Computed values

## KNaPb2Br6 (R3), +2.4% uniaxial strain along [1-100], other dimensions held
GGA-PBEsol results
lowest optical phonon at the zone centre (negative if imaginary): 38.60 cm⁻¹
mean electronic relative permittivity: 4.200
long-wavelength refractive index (mean over directions): 2.049

## orthorhombic CuSn5 (Cmmm)
r²SCAN results
density of states within about 0.2 eV of the Fermi level: 0.466 states/eV per atom

## rhombohedral PdAgO2 (R-3m)
r²SCAN results
resistivity times mean free path, ρλ (in the basal plane): 10.97 10⁻¹⁶ Ω m²
resistivity times mean free path, ρλ (along c): 14.72 10⁻¹⁶ Ω m²

## trigonal TaNb2VC4 (P3m1), using the TaNb2SiC4 cell parameters
r²SCAN results
density of states within about 0.2 eV of the Fermi level: 0.377 states/eV per atom